{"compound": "CoSi2", "space_group": "Fm-3m", "system": "F bound to the Si vacancy, fluorine with 1 Si and 2 Co in its coordination shell", "method": "PBEsol on rescaled r2SCAN geometries", "remark": "not checked against measurements", "binding energy Eb between the vacancy and the F interstitial (zero-point vibrations omitted, positive if binding is favourable) [eV]": 1.17, "F–vacancy binding energy (relative to interstitial F, positive for attraction, with r2SCAN ZPE correction) [eV]": 1.15}
{"compound": "gas-phase dissociation Co(EtCp)F → CoF + EtCp", "method": "PBE0-D3(BJ)//ωB97X-D3(BJ)", "remark": "not checked against measurements; a ground state's spin is unsure", "bond dissociation energy D_0 [eV]": 3.51}
{"compound": "tetragonal P42/nmc ZrO2 with Al and W substituting 6.25% and 3.12% of the cations, respectively", "system": "fully relaxed Zr29Al2WO64 supercell, one special quasi-random structure", "method": "HSE06 on r2SCAN+rVV10 geometries", "remark": "not checked against measurements; the tetragonal cell is distorted, and is tetragonal only on average", "ΔE_HOMO relative to the polar Pca2_1 phase, aligned at the anions [eV]": -0.10, "ΔE_CBM vs polar Pca21 phase (anion alignment) [eV]": 0.22}
{"compound": "substitutional nitrogen (N_O) with additional fluorine near the a-HfO2/a-In2O3 heterointerface", "system": "z = 2.3 Å into amorphous In2O3, with z = 0 at interface 1", "method": "HISS", "remark": "one site in one model; a metastable level in HSE06; includes a wider rearrangement of the stack; its depth differs with its charge; the same calculation in HSE06 missed its lab check", "Fermi level above the amorphous In2O3 VBM at which charge states +5 and +4 have equal formation energy [eV]": 1.03}
{"compound": "amorphous phase of In-Ga-Zn-O with 2:3:1 cation stoichiometry", "system": "In atom (bonded to 5 O; 3.10 Å from the defect) at an O vacancy holding one H (charge -1; as H on metal; the missing O was bonded to 1 In, 1 Ga and 1 Zn; nearest metals In at 1.8 Å, Zn at 2.1 Å, Ga at 2.3 Å, In at 3.2 Å and In at 3.3 Å)", "method": "r²SCAN", "remark": "not checked against measurements; a learned potential made the glass; it may ionize in a larger cell; metals trap two of the electrons, and in HSE06 such forms are almost never as stable as charge +1; includes a lasting rearrangement of the glass; without the cell's charged background, about 0.2 eV higher per unit of positive charge; with the core hole its sign may differ", "In 1s binding energy shift without final-state effects, relative to the In average in the defect-free film [eV]": 0.10, "initial-state In 1s core-level shift (CLS) from the same atom's binding energy in the pristine structure [eV]": -0.02}
{"compound": "4H-SiC", "space_group": "P6_3mc", "system": "vacancy–F defect pair (V_Si–F_i), at the k site of Si, total magnetic moment 2 μ_B for q = -1 and 1 μ_B for q = -2", "method": "DD-r2SCAN", "remark": "the spin is unsure; such values missed their lab check", "PL FWHM (0 K, hole capture, initial charge -2) [eV]": 0.35}
{"compound": "amorphous phase of In-Ga-Zn-O with 4:1:1 cation stoichiometry", "system": "O atom (bonded to 2 In and 1 Ga; 1.83 Å from the defect) at interstitial H (charge +1; as a hydroxyl; nearest metals Ga at 2.6 Å, In at 2.6 Å, In at 2.8 Å, In at 3.0 Å and In at 3.3 Å)", "method": "r²SCAN", "remark": "not checked against measurements; a learned potential made the glass; the structure isn't a minimum in HSE06; includes a lasting rearrangement of the glass; without the cell's charged background, about 0.2 eV higher per unit of positive charge; with the core hole its sign may differ", "O 1s binding energy shift without final-state effects, relative to the O average in the defect-free film [eV]": 0.04, "initial-state O 1s core-level shift (CLS) from the same atom's binding energy in the pristine structure [eV]": 0.34}
{"compound": "amorphous phase of In-Ga-Zn-O with 5:1:6 cation stoichiometry", "system": "In atom (neighbours O at 2.09, 2.19, 2.26 and 2.30 Å; nearest metal Zn at 2.90 Å; 1.79 Å from the defect) with the most spin in its sphere at an O vacancy with one H 2.4 Å away (charge 0; as H on metal; the missing O was bonded to 2 In and 2 Zn; the metals nearest to the vacant site are In at 1.8 Å, In at 2.0 Å, In at 2.5 Å, Zn at 2.5 Å and Zn at 2.8 Å)", "method": "LAK on r2SCAN geometries", "remark": "a learned potential made the glass; it may ionize in a larger cell; this form is never the stable one in HSE06", "Ns↑ − Ns↓ in the atom's PAW sphere [electrons]": 0.089, "p-electron spin moment of the atom within its PAW sphere [electrons]": 0.064, "l = 2 spin population in the atom's PAW augmentation sphere [electrons]": 0.008}
{"compound": "single antimony adatom at the B-type step edge, with its triangular microfacet, on copper (111)", "method": "RPBE", "remark": "the same calculation in r2SCAN+rVV10 missed its lab check on barriers", "upper-terrace diffusion barrier (hopping) [eV]": 0.030, "diffusion barrier for hopping along the lower step edge [eV]": 0.344, "barrier for adatom descent by rolling over the step edge, from the upper-edge site [eV]": 0.622, "ES barrier for descent by hopping, E_saddle(step) − E_saddle(terrace) [eV]": 0.516, "Ea for step descent by exchange (initial state at the upper step edge) [eV]": 0.019, "step-edge (Ehrlich–Schwoebel) barrier for interlayer exchange, descent saddle minus terrace saddle [eV]": -0.087}
{"compound": "Zr2Si", "space_group": "I4/mcm", "system": "O–vacancy defect pair (O_i–V_Zr)", "method": "GGA-PBEsol", "remark": "not checked against measurements", "relative formation energy of O (most stable site = 0) under extreme Zr-rich conditions, at which a native defect forms at no energy cost [eV]": 4.40, "relative formation energy of O (most stable site = 0) under extreme Si-rich conditions, at which a native defect forms at no energy cost [eV]": 2.56, "formation energy relative to the most stable O site, at the midpoint of the chemical potential range [eV]": 3.48}
{"compound": "cubic GaP", "system": "Li on the Ga site, charge -1, spin 1/2, about C3v symmetry, nucleus: Ga with 4 P at 2.31 to 2.38 Å, 4.6 Å from the atom with the most spin, mean of 6 alike", "method": "HSE", "remark": "the isotropic part lacks core polarization", "⁶⁹Ga isotropic hyperfine coupling [MHz]": -7.72, "axial hyperfine coupling constant b of ⁶⁹Ga (with A∥ = a + 2b) [MHz]": -0.19}
{"compound": "adsorbate-free W2N(001) (tetragonal, β-Mo2N prototype)", "system": "ordered monolayer of the thiol C10H5F17S (R-SH → RS* + ½ H2, R = 1H,1H,2H,2H-perfluorodecyl), surface density 2.73 molecules per nm², 1 in each cell", "method": "r2SCAN+rVV10 on rev-vdW-DF2 geometries", "remark": "not checked against measurements", "work function Φ of the uncoated substrate [eV]": 3.91}
{"compound": "TiN", "space_group": "Fm-3m", "system": "brittle cleavage along a (100) sheet of Hf solutes occupying Ti lattice sites, areal density of Hf 2.79 per nm² (1 every 4 planar primitive cells), neutral cell, cut across a 2.12 Å interlayer gap, mixed Ti/N termination on each face", "method": "r²SCAN", "remark": "not checked against measurements", "change in rigid work of separation per Hf atom relative to the pure crystal [eV]": -0.42, "theoretical cohesive strength for rigid-block separation [GPa]": 30.2, "relative change in cohesive strength (peak traction) vs. the pure crystal [%]": -5.7}
{"compound": "amorphous Al2O3 on an amorphous InGaZnO4 substrate", "system": "Zn atom (bonded to 4 O at 1.94 to 2.05 Å; 2.9 Å from the defect's centre; 0.3 Å into the amorphous InGaZnO4 from the interface) at C on O's site with added H (charge +7; 2.8 Å into the amorphous InGaZnO4 from the interface) in a stack", "method": "r2SCAN ΔSCF on HSE06 geometries", "remark": "atoms' shifts narrowly missed their lab check; one small model of the interface; includes a wider rearrangement of the stack; an unsure alignment; atoms move off their sites", "Zn 2p core-level shift relative to the same atom in the defect-free structure [eV]": 2.38}
{"compound": "isolated Hf adatom at the A-type step (square microfacet) of Re(0001)", "method": "RPBE", "E_step − E_terrace (adatom at the lower step edge) [eV]": -1.051}
{"compound": "an S vacancy near the interface of amorphous HfO2 on monolayer MoS2", "system": "1.5 Å into the monolayer MoS2 from interface 1, at a site bonded to 3 Mo", "method": "TASK", "remark": "one site in one model; the same calculation in HSE06 missed its lab check", "E(+1/0) − Ev, 1L-MoS2 [eV]": 0.19}